Computed values

wurtzite GaN doped with 50% Sc on the cation sites, (0001) film, +2% biaxial strain, one Ga24Sc24N48 SQS by DFT-r2SCAN (remark: not checked against measurements) → ε_11^S (static, ⊥ c) 11.66, static dielectric tensor component ε_33 at fixed strain 18.67
wurtzite GaN doped with 41.7% Sc on the cation sites, (0001) film, +1% biaxial strain, one Ga28Sc20N48 SQS by r2SCAN+rVV10 (remark: not checked against measurements) → ε_11^S (static, ⊥ c) 11.06, static dielectric tensor component ε_33 at fixed strain 14.74
wurtzite Al0.83Sc0.17N doped with 2.08% Gd on the cation sites, cell and ions relaxed to zero stress, single Al39Sc8GdN48 SQS cell by DFT-r2SCAN → ε_11^S (static, ⊥ c) 8.86, static dielectric tensor component ε_33 at fixed strain 11.05
wurtzite Al0.67Sc0.33N with Gd on 16.7% of the cation sites, stress-free, one quasi-random Al24Sc16Gd8N48 cell by DFT-HSE06 → ε_11^S (static, ⊥ c) 10.58, static dielectric tensor component ε_33 at fixed strain 15.20
wurtzite Al0.67Sc0.33N doped with 16.7% La on the cation sites, (0001) film, +3% biaxial strain, one Al24Sc16La8N48 SQS by DFT-PBEsol (remark: not checked against measurements) → ε_11^S (static, ⊥ c) 14.34, static dielectric tensor component ε_33 at fixed strain 19.99
wurtzite AlN doped with 16.7% Gd on the cation sites, cell and ions relaxed to zero stress, single Al40Gd8N48 SQS cell by DFT-r2SCAN → ε_11^S (static, ⊥ c) 9.43, static dielectric tensor component ε_33 at fixed strain 11.47
Ca-Ta co-doped wurtzite GaN with 25% Ca and 12.5% Ta on the cation sites, cell and ions relaxed to zero stress, single Ga30Ca12Ta6N48 SQS cell by DFT-PBEsol (remark: not checked against measurements) → ε_11^S (static, ⊥ c) 12.67, static dielectric tensor component ε_33 at fixed strain 14.99
wurtzite AlN with C on 4.17% of the anion sites and O on 4.17% of the anion sites, stress-free, Al48C2N44O2 cell by r2SCAN+rVV10 → ε_11^S (static, ⊥ c) 7.96, static dielectric tensor component ε_33 at fixed strain 9.60